DFT results

r²SCAN+rVV10 run on Co(0001) (clean surface), MoCl5 adsorbed on a full inhibitor layer of 3-hexyne (bound by hexyne → C6H9* + ½ H2; 3.4 per nm²), less one molecule per cell,, surface cell area 1.47 nm² finished: shortest Cl–Co distance between the molecule and the surface (Cl in the molecule, Co in the surface) = 2.30 Å, shortest Mo–Co distance between the molecule and the surface (Mo in the molecule, Co in the surface) = 2.61 Å, height of the precursor Mo atom above the topmost heavy atom of the undisturbed layer = -1.9 Å, net charge of the adsorbed molecule by Bader charge analysis = -1.56 e